First-principles data

crystal  symmetry  theory  remark  result
BiInO₃  R3c, #161  r²SCAN  -  hole effective mass in the heaviest direction 2.98 m_e; splitting between the top two valence bands at the VBM 0.01 eV; smallest splitting between the lowest and next conduction bands near the conduction band minimum 0.77 eV; smallest energy separation to the next band among states near the valence band maximum 0.00 eV
double perovskite Cs₂AgAsBr₆  -  r2SCAN+rVV10  -  hole effective mass in the heaviest direction 0.37 m_e; splitting between the top two valence bands at the VBM 0.87 eV; smallest splitting between the lowest and next conduction bands near the conduction band minimum 2.30 eV; smallest energy separation to the next band among states near the valence band maximum 0.77 eV
Li₂HfN₂  P-3m1, #164  r²SCAN  -  hole effective mass in the heaviest direction 3.23 m_e; splitting between the top two valence bands at the VBM 0.00 eV; smallest splitting between the lowest and next conduction bands near the conduction band minimum 2.62 eV; smallest energy separation to the next band among states near the valence band maximum 0.00 eV
K2Mn2SbP  P4mm  r²SCAN  or more  hole effective mass in the heaviest direction 50 m_e
Cu₂WSe₄  I-42m, #121  r²SCAN  -  hole effective mass in the heaviest direction 4.39 m_e; splitting between the top two valence bands at the VBM 0.01 eV; smallest splitting between the lowest and next conduction bands near the conduction band minimum 0.00 eV; smallest energy separation to the next band among states near the valence band maximum 0.00 eV; avg. in-plane mh* from r2SCAN 0.80 m_e
SrMg2N2  P-3m1  r2SCAN+rVV10  -  hole effective mass in the heaviest direction 1.27 m_e; splitting between the top two valence bands at the VBM 0.02 eV; smallest splitting between the lowest and next conduction bands near the conduction band minimum 2.13 eV; smallest energy separation to the next band among states near the valence band maximum 0.00 eV; limited density-of-states mass mde for electrons 1.04 m_e
CaSbS₂I  C2/m, #12  r²SCAN  -  hole effective mass in the heaviest direction 2.97 m_e; splitting between the top two valence bands at the VBM 0.18 eV; smallest splitting between the lowest and next conduction bands near the conduction band minimum 0.75 eV; smallest energy separation to the next band among states near the valence band maximum 0.04 eV; avg. in-plane mh* from r2SCAN 1.10 m_e
PbGe₃Se₄  Pm, #6  r²SCAN  -  hole effective mass in the heaviest direction 8.97 m_e; splitting between the top two valence bands at the VBM 0.51 eV; smallest splitting between the lowest and next conduction bands near the conduction band minimum 0.47 eV; smallest energy separation to the next band among states near the valence band maximum 0.36 eV; average intralayer effective mass of electrons at the r²SCAN level 1.00 m_e
PtSnS  R3, #146  r2SCAN+rVV10  -  hole effective mass in the heaviest direction 0.47 m_e; splitting between the top two valence bands at the VBM 0.67 eV; smallest splitting between the lowest and next conduction bands near the conduction band minimum 0.00 eV; smallest energy separation to the next band among states near the valence band maximum 0.31 eV; abs(Ec↑ − Ec↓) 0.00 eV; energy separation between the VBM and the opposite-spin valence band edge 0.00 eV
K2ZnGeO4  I-4  r²SCAN  -  hole effective mass in the heaviest direction 8.28 m_e; splitting between the top two valence bands at the VBM 0.35 eV; smallest splitting between the lowest and next conduction bands near the conduction band minimum 3.62 eV; smallest energy separation to the next band among states near the valence band maximum 0.27 eV
GaTeI  Pnnm, #58  r2SCAN+rVV10  -  hole effective mass in the heaviest direction 39.18 m_e; splitting between the top two valence bands at the VBM 0.01 eV; smallest splitting between the lowest and next conduction bands near the conduction band minimum 0.00 eV; smallest energy separation to the next band among states near the valence band maximum 0.00 eV
LiCuWSe4  I222  r2SCAN+D4  or more  hole effective mass in the heaviest direction 50 m_e
MgZn₂As₂  P-3m1, #164  r2SCAN+rVV10  -  hole effective mass in the heaviest direction 1.11 m_e; splitting between the top two valence bands at the VBM 0.00 eV; smallest splitting between the lowest and next conduction bands near the conduction band minimum 1.20 eV; smallest energy separation to the next band among states near the valence band maximum 0.00 eV; heavier-carrier mean m* 0.75 m_e
PbBr₂  Pnnm, #58  r2SCAN+rVV10  -  hole effective mass in the heaviest direction 1.42 m_e; splitting between the top two valence bands at the VBM 0.91 eV; smallest splitting between the lowest and next conduction bands near the conduction band minimum 0.00 eV; smallest energy separation to the next band among states near the valence band maximum 0.53 eV; heavier-carrier mean m* 1.02 m_e; heavier-to-lighter carrier mean effective mass ratio 2.26
Ga3AsS3  Amm2  r²SCAN  -  hole effective mass in the heaviest direction 44.66 m_e; splitting between the top two valence bands at the VBM 0.26 eV; smallest splitting between the lowest and next conduction bands near the conduction band minimum 0.09 eV; smallest energy separation to the next band among states near the valence band maximum 0.26 eV; heavier-carrier mean m* 1.23 m_e
Cs₂PdI₂Br₄  I4/mmm, #139  r2SCAN+rVV10  -  hole effective mass in the heaviest direction 1.248 m_e; splitting between the top two valence bands at the VBM 0.00 eV; largest effective mass of either carrier type along any direction 1.62 m_e; max(m*_DOS,e, m*_DOS,h) 4.23 m_e
BaCuP  P2₁3, #198  r2SCAN+rVV10  -  hole effective mass in the heaviest direction 1.18 m_e; splitting between the top two valence bands at the VBM 0.00 eV; smallest splitting between the lowest and next conduction bands near the conduction band minimum 0.00 eV; smallest energy separation to the next band among states near the valence band maximum 0.00 eV; Nv*K* (holes) 10.9
scheelite-type SrMoO₄  -  r²SCAN  -  hole effective mass in the heaviest direction 12.31 m_e; splitting between the top two valence bands at the VBM 0.00 eV; smallest splitting between the lowest and next conduction bands near the conduction band minimum 0.10 eV; smallest energy separation to the next band among states near the valence band maximum 0.00 eV
β-TeI  -  r2SCAN+rVV10  -  hole effective mass in the heaviest direction 2.11 m_e; splitting between the top two valence bands at the VBM 0.24 eV; smallest splitting between the lowest and next conduction bands near the conduction band minimum 0.06 eV; smallest energy separation to the next band among states near the valence band maximum 0.13 eV; largest effective mass of either carrier type along any direction 5.89 m_e; max(m*_DOS,e, m*_DOS,h) 2.43 m_e
Bi₃O₂SBr₃  P4mm, #99  r2SCAN+rVV10  or more  hole effective mass in the heaviest direction 50 m_e
SrSnN2  R-3m  r²SCAN  -  hole effective mass in the heaviest direction 1.44 m_e; splitting between the top two valence bands at the VBM 0.63 eV; smallest vertical energy difference between the electron band and the next band near the CB edge 2.42 eV; smallest energy separation to the next band among states near the valence band maximum 0.21 eV
CsMnBi  P4/nmm, #129  r2SCAN+rVV10  -  hole effective mass in the heaviest direction 38.54 m_e; splitting between the top two valence bands at the VBM 0.00 eV; smallest splitting between the lowest and next conduction bands near the conduction band minimum 0.00 eV; smallest energy separation to the next band among states near the valence band maximum 0.00 eV
NaSnN  P63mc  r²SCAN  -  hole effective mass in the heaviest direction 2.77 m_e; splitting between the top two valence bands at the VBM 1.03 eV; smallest splitting between the lowest and next conduction bands near the conduction band minimum 1.32 eV; smallest energy separation to the next band among states near the valence band maximum 0.28 eV
TlFeS₂  C2/m, #12  r²SCAN  -  hole effective mass in the heaviest direction 8.02 m_e; splitting between the top two valence bands at the VBM 0.26 eV; smallest splitting between the lowest and next conduction bands near the conduction band minimum 0.00 eV; smallest energy separation to the next band among states near the valence band maximum 0.06 eV